Computed values

the transition state for conversion of Rh(CH2CHCH2)(CO)2 and PH3 into Rh(PH2)(CO)2 and CH3CHCH2 by homogeneous vapor-phase protonolysis (singlet path, step 1 of 2) was studied in ωB97X-D3(BJ), where its rhodium–carbon distance for the bond that the reaction cleaves equals 2.15 Å, its MBO of the Rh–C bond that breaks in the reaction equals 1.66, its hydrogen–phosphorus distance for the bond that the reaction cleaves equals 1.79 Å, its MBO of the H–P bond that breaks in the reaction equals 0.43, its Rh–P distance (bond formed in the reaction) equals 2.42 Å and its Rh-P MBO (bond formed on reaction) equals 0.68. the gas-phase reaction Rh(C5H4CH3)(C6H8) + N2H4 → Rh(NH2NH)(C6H8) + C5H5CH3 (MeCpH: 1-methylcyclopentadiene, chd: 1,3-cyclohexadiene) was studied in ωB97X-D3(BJ), where its Rh–C interatomic distance for the bond that reacts in the first reactant equals 2.20 Å, its Mayer bond order (MBO) of the reactive Rh–C bond in the first reactant equals 1.85, its net charge on the Rh atom in reactant 1 by Hirshfeld partitioning equals 0.33 e, its H–N interatomic distance for the bond undergoing reaction in the second reactant equals 1.02 Å and its second-reactant Mayer bond order for the H–N bond that undergoes reaction equals 0.99. the product complex of the gas-phase protolysis Rh(EtCp)(CO)2 + HBr → RhBr(CO)2 + EtCpH (singlet; EtCpH: 1-ethylcyclopentadiene) was studied in ωB97X-D3(BJ), where its rhodium–carbon distance for the bond that the reaction cleaves equals 2.31 Å, its MBO of the Rh–C bond that breaks in the reaction equals 0.74, its hydrogen–bromine distance for the bond that the reaction cleaves equals 5.12 Å, its MBO of the H–Br bond that breaks in the reaction equals 0.00, its Rh–Br distance (bond formed in the reaction) equals 2.45 Å and its Rh-Br MBO (bond formed on reaction) equals 0.72.